Simulation summary

- non-crystalline In–Ga–Zn oxide with [In]:[Ga]:[Zn] = 3:2:1, In atom (with a share of the trapped electrons; neighbours O at 2.05, 2.09 and 2.23 Å; nearest metal Ga at 2.62 Å; 2.1 Å from the defect) at an O vacancy holding one H (charge -1; as H on metal; the missing O was bonded to 2 In, 1 Ga and 1 Zn; nearest metals Ga at 2.1 Å, In at 2.1 Å, Zn at 2.5 Å, In at 2.5 Å and In at 3.6 Å): r²SCAN (remark: a learned potential made the glass; metals trap two of the electrons, and in HSE06 such forms are almost never as stable as charge +1; includes a lasting rearrangement of the glass) Δns in the atomic sphere relative to the same atom without the defect 0.14
- amorphous In-Ga oxide (In:Ga = 2:1), In atom (with a share of the trapped electrons; neighbours O at 2.20, 2.22, 2.27, 2.30 and 2.44 Å; nearest metal Ga at 2.93 Å; 2.07 Å from the defect) at an O vacancy (charge 0; the missing O was bonded to 1 In and 2 Ga; nearest metals Ga at 1.5 Å, In at 2.1 Å, Ga at 2.1 Å, In at 3.0 Å and In at 3.5 Å): r²SCAN (remark: a learned potential made the glass) Δns in the atomic sphere relative to the same atom without the defect 0.09
- amorphous In-Ga mixed oxide with a molar In-to-Ga ratio of 1:1, Ga atom (with a share of the trapped electrons; neighbours O at 1.87, 2.08 and 2.11 Å; nearest metal In at 2.96 Å; 3.32 Å from the defect) at an O vacancy holding one H (charge -1; as H on metal; the missing O was bonded to 3 In and 1 Ga; nearest metals Ga at 1.9 Å, In at 2.4 Å, In at 2.6 Å, In at 2.7 Å and In at 3.1 Å): r²SCAN (remark: a learned potential made the glass; it may ionize in a larger cell; metals trap two of the electrons, and in HSE06 such forms are almost never as stable as charge +1; includes a lasting rearrangement of the glass) Δns in the atomic sphere relative to the same atom without the defect 0.26
- amorphous In-Zn mixed oxide with a molar In-to-Zn ratio of 1:2, Zn atom (with a share of the trapped electrons; neighbours O at 1.93, 1.99 and 2.15 Å; nearest metal Zn at 2.36 Å; 2.96 Å from the defect) at interstitial H (charge -1; as a hydroxyl; nearest metals Zn at 2.2 Å, Zn at 2.5 Å, Zn at 2.6 Å, In at 2.8 Å and In at 2.9 Å): r²SCAN (remark: a learned potential made the glass; it may ionize in a larger cell; metals trap two of the electrons, and in HSE06 such forms are almost never as stable as charge +1) Δns in the atomic sphere relative to the same atom without the defect 0.10